Computed values

## GaInZn₂Ag₂S₆ (space group P1, no. 1)
SCAN results
remark: doubtful: it includes the strain energy of another functional's geometry
energy of mixing from AgZnGaS3 and AgZnInS3 in the Cm structure: 1.502 meV/atom